{"formula": "GaAl4As4Sb", "sg": "I-4m2", "xc": "SCAN+rVV10", "remark": "doubtful: it includes the strain energy of another functional's geometry", "formation enthalpy [eV atom⁻¹]": -0.4}
{"formula": "Ta2NbN3", "sg": "Amm2", "xc": "MS2", "remark": "doubtful: it includes the strain energy of another functional's geometry", "formation enthalpy [eV atom⁻¹]": -1.2}
{"formula": "Y4Zn3Sn", "sg": "R-3m", "xc": "WC", "remark": "doubtful: it includes the strain energy of another functional's geometry", "formation enthalpy [eV atom⁻¹]": -0.4}
{"formula": "Nb7Ru", "sg": "I4/mmm", "xc": "hybrid DFT (HSE06)", "remark": "doubtful: it includes the strain energy of another functional's geometry", "formation enthalpy [eV atom⁻¹]": -0.2}
{"formula": "ScAuIn", "sg": "P-62m", "xc": "DFT (r2SCAN)", "formation enthalpy [eV atom⁻¹]": -0.8}
{"formula": "Sc6Cd5Si", "sg": "Cmmm", "xc": "DFT (r2SCAN)", "formation enthalpy [eV atom⁻¹]": -0.4}
{"formula": "Zn7S5Te2", "sg": "Cm", "xc": "DFT-PBEsol", "formation enthalpy [eV atom⁻¹]": -0.7}
{"formula": "Sc4PtIn3", "sg": "P4/mmm", "xc": "DFT (r2SCAN)", "formation enthalpy [eV atom⁻¹]": -0.7}